Calculated properties

Formula	Case	Functional	Remark	Result
Ta(HI)(NH)* on the N-terminated ε-TaN(10-11) surface	-	r2SCAN+rVV10//rev-vdW-DF2	the same calculation in rev-vdW-DF2 missed its lab check	ΔE_form (ref. Ta(s), HI(g), NH3(g), H2(g)) -1.54 eV
CH2CHC(O)CHCHCHC* + O* → CH2CHC(O)CHCCHC* + OH* on Rh(111)	-	harmonic transition-state theory on optB88-vdW//rev-vdW-DF2	the same calculation in rev-vdW-DF2 missed its lab check on barriers	log10 of the forward reaction rate per site in s⁻¹ at unit coverages and 200 °C -2.1; log10 of the forward reaction rate per site in s⁻¹ at unit coverages and 300 °C 0.6; log10 of the forward reaction rate per site in s⁻¹ at unit coverages and 400 °C 2.6; log10 of the reverse rate constant in s⁻¹ at 300 °C, per site at unit coverages 3.3
porous organosilicate glass (SiCOH) with two methyl groups to three Si (modelled as Si27C18O45H54)	one Ne atom, at one cell's lowest site, centred 2.82 Å from the nearest atom of the undisturbed glass, closest contact Ne to H 2.83 Å	r2SCAN on r2SCAN+rVV10 geometries	not checked against measurements; the glass is a bond-switching model	solution energy (relative to the free gas, negative if bound) -0.06 eV
SrCeO3 (ilmenite type)	unstressed R-3 structure	HSE06 on r2SCAN+rVV10 geometries	not checked against measurements; the ilmenite-type cell's phonons weren't tested	theoretical band gap 4.2 eV